| Crystal | Space group | Case | Functional | Remark | Result |
|---|---|---|---|---|---|
| bond-breaking step H<sub>2</sub>O* → OH* + H* on oxygen-precovered ruthenium (0001), 7.9 O nm⁻² | - | slab cell with a surface area of 1.02 nm² | harmonic transition-state theory on RPBE//rev-vdW-DF2 | - | log10 of the forward rate constant in s⁻¹ (200 °C) 2.6; log10 of the forward rate constant in s⁻¹ (300 °C) 4.4; log10 of the forward rate constant in s⁻¹ (400 °C) 5.7; log10 of the backward rate constant in s⁻¹ (300 °C, per site at unit coverages) 9.7; log10 of the reaction probability per collision from the gas (300 °C, if the layer doesn't block it) -9.7 |
| Mo | Im-3m | cleavage on the (100) plane, cleaved between atomic layers spaced 1.58 Å apart | DFT (r2SCAN) | r2SCAN probably overstates the clean faces' magnetism | traction (at a rigid opening of 0.15 Å) 21.8 GPa; traction (at a rigid opening of 0.3 Å) 34.5 GPa; traction (at a rigid opening of 0.45 Å) 40.6 GPa; traction (at a rigid opening of 0.6 Å) 43.1 GPa; traction (at a rigid opening of 0.68 Å) 43.5 GPa; traction (at a rigid opening of 0.8 Å) 42.7 GPa |
| gaseous MoO2Cl2(AsH3) | - | - | PBE0-D3(BJ) | - | Mo-O distance (centre to ligand) 1.660 Å; Mo-Cl distance (centre to ligand) 2.273 Å; Mo-As distance (centre to ligand) 3.167 Å; intrinsic atomic orbital charge on the central Mo 1.54 e; Bader charge on the central Mo 2.47 e |
| amorphous mixed oxide of indium, gallium and zinc in the atomic proportions 3:1:2 | - | Zn atom (bonded to 4 O; 2.36 Å from the defect) at interstitial H (charge -1; as a hydroxyl; nearest metals Zn at 2.4 Å, Zn at 2.4 Å, In at 2.6 Å, In at 2.7 Å and In at 2.9 Å) | LAK on r2SCAN geometries | such values missed their lab check; a learned potential made the glass; the structure isn't a minimum in HSE06; it may ionize in a larger cell; metals trap two of the electrons, and in HSE06 such forms are almost never as stable as charge +1; includes a lasting rearrangement of the glass | quadrupole coupling C_Q of ⁶⁷Zn -16.0 MHz |